First-principles data

AgNi(HF2)F4 (P-1) by r²SCAN+U -> magnetic moment per atom 0.00 μB/atom
NaLiAg2S2 (P-4m2) by HSE06 hybrid DFT -> magnetic moment per atom 0.00 μB/atom
La4NiSb4 (Immm) by r2SCAN meta-GGA -> magnetic moment per atom 0.00 μB/atom
Al₃PS₃ (Pmn2₁) by r²SCAN+rVV10 -> magnetic moment per atom 0.00 μB/atom
NaTaO2(TeO3) (C2/m) by r2SCAN meta-GGA -> magnetic moment per atom 0.00 μB/atom
Mn₃P (I-4) by r2SCAN meta-GGA -> magnetic moment per atom 0.00 μB/atom
EuSO₄ (P2₁/m) by r2SCAN meta-GGA -> magnetic moment per atom 1.17 μB/atom
HgAu₂Se₂ (C2/m) by HSE06+D3 -> magnetic moment per atom 0.00 μB/atom